First-principles data

| compound | symmetry | system | functional | remark | result |
|---|---|---|---|---|---|
| cubic Mn3S4 | Fd-3m | +2.4% equibiaxial strain in (111) | MACE-MPA-0 (machine-learned potential) | - | strain energy E_s 4.269 meV per atom; mean in-plane stress σ_∥ (positive = tensile) 1.463 GPa |
| monoclinic ordered Al0.25In0.5Ga0.25N | Cm | under +0.75% shear between [010] and [100] | GFN1-xTB (tight binding) | - | strain energy E_s 0.082 meV per atom; shear component of the stress tensor 0.238 GPa |
| rhombohedral ordered In0.2Ga0.2Al0.6As | R3m | +1.5% equibiaxial strain in (0001) | GFN1-xTB (tight binding) | - | strain energy E_s 3.514 meV per atom; mean in-plane stress σ_∥ (positive = tensile) 1.621 GPa |
| monoclinic ordered Ge0.625Si0.375 | Cm | +3% equibiaxial strain in (001) | r2SCAN meta-GGA | doubtful | strain energy E_s 19.95 meV per atom |